Calculated properties

Formula  Symmetry  Method  Heat capacity per unit mass at constant volume and 298 K [J g⁻¹ K⁻¹]
CrSbO5  C2/c  r2SCAN+U  0.493
LiCdPO4  Pna21  DFT (r2SCAN)  0.568
Ba4CaMn2MoO12  R3m  r2SCAN+U  0.403
α-P3N5  C2/c  DFT (r2SCAN)  0.658
CeNbO4  C2/c  r2SCAN+U  0.393
CdI2-type SiS2  P-3m1  r2SCAN+rVV10  0.671
Rb2CuCl4  Cmce  r2SCAN+rVV10  0.445
Fe11O12  P-1  r2SCAN+U  0.588
AlN  R3m  DFT (r2SCAN)  0.724
MgGaVO4  P4122  r2SCAN+U  0.606
Cs2NaYCl6  Fm-3m  r2SCAN+rVV10  0.405
CaHI  P4/nmm  r2SCAN+rVV10  0.324
chalcopyrite-type NaPN2  -  DFT (r2SCAN)  0.768
normal spinel Mg2SnO4  -  DFT (r2SCAN)  0.558
CuAlGeSe4  I-4  DFT (r2SCAN)  0.338
Tl2CrO4  C2/m  DFT (r2SCAN)  0.265